First-principles data

Compound	System	Method	Result
gas-phase reaction AlH2Me → AlH + CH4	-	PBE0-D3(BJ)	transition-state imaginary wavenumber (magnitude) 1316 cm⁻¹; RTS(Al-H) for bond breaking 1.576 angstrom; RTS(Al-C) for bond breaking 2.245 angstrom; dTS(C-H), forming bond 1.718 angstrom
the gas-phase reaction AlI3 + H2S → AlI2(SH) + HI	-	PBE0-D3(BJ)	transition-state imaginary wavenumber (magnitude) 150 cm⁻¹; RTS(S-H) for bond breaking 2.254 angstrom; RTS(Al-I) for bond breaking 2.954 angstrom; dTS(I-H), forming bond 1.666 angstrom; dTS(Al-S), forming bond 2.227 angstrom
the gas-phase reaction Sn(OiPr)2 → Sn(OH)(OiPr) + propene	-	PBE0-D3(BJ)	transition-state imaginary wavenumber (magnitude) 1872 cm⁻¹; RTS(C-H) for bond breaking 1.375 angstrom; RTS(O-C) for bond breaking 1.945 angstrom; dTS(O-H), forming bond 1.263 angstrom
gas-phase reaction SiH(NMe2)3 → Si(NMe2)2 + HNMe2	-	PBE0-D3(BJ)	transition-state imaginary wavenumber (magnitude) 1484 cm⁻¹; RTS(Si-H) for bond breaking 1.612 angstrom; RTS(Si-N) for bond breaking 1.909 angstrom; dTS(N-H), forming bond 1.389 angstrom
gas-phase reaction MoO2HI → MoO2 + HI	-	PBE0-D3(BJ)	transition-state imaginary wavenumber (magnitude) 616 cm⁻¹; RTS(Mo-H) for bond breaking 2.758 angstrom; RTS(Mo-I) for bond breaking 2.826 angstrom; dTS(I-H), forming bond 1.646 angstrom
gas-phase reaction SiF3(OtBu) → SiF3(OH) + Me2C=CH2	-	PBE0-D3(BJ)	transition-state imaginary wavenumber (magnitude) 984 cm⁻¹; RTS(C-H) for bond breaking 1.206 angstrom; RTS(O-C) for bond breaking 2.307 angstrom; dTS(O-H), forming bond 1.524 angstrom
gas-phase reaction Te(NMe2)2 + NH3 → Te(NH2)(NMe2) + HNMe2	-	PBE0-D3(BJ)	transition-state imaginary wavenumber (magnitude) 730 cm⁻¹; RTS(N-H) for bond breaking 1.429 angstrom; RTS(Te-N) for bond breaking 2.198 angstrom; dTS(N-H), forming bond 1.164 angstrom; dTS(Te-N), forming bond 2.381 angstrom
gas-phase reaction BiPh3 + NH3 → BiPh2(NH2) + C6H6	-	PBE0-D3(BJ)	transition-state imaginary wavenumber (magnitude) 832 cm⁻¹; RTS(N-H) for bond breaking 1.151 angstrom; RTS(Bi-C) for bond breaking 2.794 angstrom; dTS(C-H), forming bond 1.599 angstrom; dTS(Bi-N), forming bond 2.305 angstrom
the gas-phase reaction Ti(C5Me5)(OMe)3 + NH3 → Ti(NH2)(OMe)3 + C5Me5H	-	PBE0-D3(BJ)	transition-state imaginary wavenumber (magnitude) 962 cm⁻¹; RTS(N-H) for bond breaking 1.240 angstrom; RTS(Ti-C) for bond breaking 4.020 angstrom; dTS(C-H), forming bond 1.509 angstrom; dTS(Ti-N), forming bond 1.996 angstrom
the gas-phase reaction Zn(NMe2)2 → ZnH(NMe2) + MeN=CH2	-	PBE0-D3(BJ)	transition-state imaginary wavenumber (magnitude) 678 cm⁻¹; RTS(C-H) for bond breaking 1.601 angstrom; RTS(Zn-N) for bond breaking 2.039 angstrom; dTS(Zn-H), forming bond 1.677 angstrom
gas-phase reaction ZnBr2 + HF → ZnFBr + HBr	-	PBE0-D3(BJ)	transition-state imaginary wavenumber (magnitude) 51 cm⁻¹; RTS(F-H) for bond breaking 1.669 angstrom; RTS(Zn-Br) for bond breaking 2.740 angstrom; dTS(Br-H), forming bond 1.470 angstrom; dTS(Zn-F), forming bond 1.796 angstrom
the gas-phase reaction Si(NEt2)4 + H2S → Si(NEt2)3(SH) + HNEt2	-	PBE0-D3(BJ)	transition-state imaginary wavenumber (magnitude) 106 cm⁻¹; RTS(S-H) for bond breaking 2.203 angstrom; RTS(Si-N) for bond breaking 2.043 angstrom; dTS(N-H), forming bond 1.027 angstrom; dTS(Si-S), forming bond 2.660 angstrom
gas-phase reaction PCl3 + NH3 → PCl2(NH2) + HCl	-	PBE0-D3(BJ)	transition-state imaginary wavenumber (magnitude) 227 cm⁻¹; RTS(N-H) for bond breaking 1.158 angstrom; RTS(P-Cl) for bond breaking 2.901 angstrom; dTS(Cl-H), forming bond 1.689 angstrom; dTS(P-N), forming bond 1.815 angstrom
the gas-phase reaction Hdmap → CH3CHCHN(CH3)CH3 + H2O	Hdmap: 1-dimethylamino-2-propanol	PBE0-D3(BJ)	ν_imag of the transition state (magnitude) 2001 cm⁻¹; r(C···H) of the scissile bond in the transition structure 1.383 angstrom; r(C···O) of the scissile bond in the transition structure 1.918 angstrom; dTS(O-H), forming bond 1.275 angstrom
the gas-phase reaction SiH3(NEt2) → SiH(NEt2) + H2	-	PBE0-D3(BJ)	transition-state imaginary wavenumber (magnitude) 1222 cm⁻¹; shortest Si-H distance in the transition state (breaking bond) 1.524 Å; longest Si-H distance in the transition state (breaking bond) 1.685 Å; rTS(H-H, forming) 1.163 angstrom
gas-phase reaction Ta(OEt)5 + H2 → TaH(OEt)4 + EtOH	-	PBE0-D3(BJ)	transition-state imaginary wavenumber (magnitude) 1088 cm⁻¹; d(H-H) of the breaking bond in the transition state 1.021 angstrom; RTS(Ta-O) for bond breaking 2.180 angstrom; dTS(O-H), forming bond 1.239 angstrom; dTS(Ta-H), forming bond 2.032 angstrom
gas-phase reaction Ru(MeCp)(dmpd) + H2 → Ru(MeCp)H + Hdmpd	dmpd: 2,4-dimethylpentadienyl	PBE0-D3(BJ)	transition-state imaginary wavenumber (magnitude) 1627 cm⁻¹; d(H-H) of the breaking bond in the transition state 1.029 angstrom; RTS(Ru-C) for bond breaking 3.430 angstrom; dTS(C-H), forming bond 1.458 angstrom; dTS(Ru-H), forming bond 1.712 angstrom
gas-phase reaction AlMe2(OMe) → AlHMe2 + HCHO	-	PBE0-D3(BJ)	transition-state imaginary wavenumber (magnitude) 324 cm⁻¹; RTS(C-H) for bond breaking 2.317 angstrom; RTS(Al-O) for bond breaking 2.044 angstrom; dTS(Al-H), forming bond 1.645 angstrom
the gas-phase reaction AlMeCl2 + HF → AlFCl2 + CH4	-	PBE0-D3(BJ)	transition-state imaginary wavenumber (magnitude) 658 cm⁻¹; RTS(F-H) for bond breaking 1.067 angstrom; RTS(Al-C) for bond breaking 2.035 angstrom; dTS(C-H), forming bond 1.579 angstrom; dTS(Al-F), forming bond 1.888 angstrom
gas-phase reaction InMe2Et → InHMe2 + C2H4	-	PBE0-D3(BJ)	transition-state imaginary wavenumber (magnitude) 848 cm⁻¹; RTS(C-H) for bond breaking 1.685 angstrom; RTS(In-C) for bond breaking 2.400 angstrom; dTS(In-H), forming bond 1.876 angstrom
gas-phase reaction W(O)HCl3 → WOCl2 + HCl	-	PBE0-D3(BJ)	transition-state imaginary wavenumber (magnitude) 621 cm⁻¹; RTS(W-H) for bond breaking 2.474 angstrom; RTS(W-Cl) for bond breaking 2.634 angstrom; dTS(Cl-H), forming bond 1.312 angstrom
gas-phase reaction AsI3 + H2O → AsI2(OH) + HI	-	PBE0-D3(BJ)	transition-state imaginary wavenumber (magnitude) 734 cm⁻¹; RTS(O-H) for bond breaking 1.254 angstrom; RTS(As-I) for bond breaking 3.340 angstrom; dTS(I-H), forming bond 1.853 angstrom; dTS(As-O), forming bond 1.887 angstrom
gas-phase reaction Mo(NEtMe)6 → Mo(NHMe)(NEtMe)5 + C2H4	-	PBE0-D3(BJ)	transition-state imaginary wavenumber (magnitude) 2090 cm⁻¹; RTS(C-H) for bond breaking 1.543 angstrom; RTS(N-C) for bond breaking 1.512 angstrom; dTS(N-H), forming bond 1.216 angstrom
gas-phase reaction SnMe3(OtBu) → SnMe3(OH) + Me2C=CH2	-	PBE0-D3(BJ)	transition-state imaginary wavenumber (magnitude) 1831 cm⁻¹; RTS(C-H) for bond breaking 1.399 angstrom; RTS(O-C) for bond breaking 1.886 angstrom; dTS(O-H), forming bond 1.228 angstrom